At the PBEsol level, a (010) slab of Au2Ag6Sb (Immm) (17.4 Å film) shows a density of states within about 0.2 eV of the Fermi level of 0.323 states/eV per atom. According to LDA, a (10-11) slab of SrMg2As2 (P-3m1) (16.9 Å film) (remark: doubtful: it includes the strain energy of another functional's geometry) has a surface energy of 0.61 J/m². At the r2SCAN+D3(BJ)-ATM level, the point defect I_i (q = 0) in Cs2ThBr5I (I4mm) (36-atom cell, from the pure elements) (remark: doubtful: it includes the strain energy of another functional's geometry) shows a defect formation energy of 0.80 eV. According to LDA, the (010) surface of Ge5S2Se2Te (Cm) (7.8 Å film) has an ionization potential of 5.07 eV. According to r2SCAN, ZrTiAs (I4/mmm) has a bulk modulus of 145 GPa. At the PBEsol level, a (11-20) slab of RuCo5Ni (R3m) (6.3 Å film) shows a density of states within about 0.2 eV of the Fermi level of 1.303 states/eV per atom, a spin polarisation near the Fermi level of -49.73 % and a largest spin moment on one atom of 1.896 μB. According to vdW-DF3-opt2, a (11-20) slab of ScTlGeCl6 (about 10 Å thick (on the ordered crystal's own axes), with Br for the outermost Cl) has an ionization potential of 6.80 eV. According to BLYP, the point defect Ti_Ag in L12 Pt3Ag (1 in 8) (remark: doubtful: it includes the strain energy of another functional's geometry) has a substitution energy of -3.75 eV.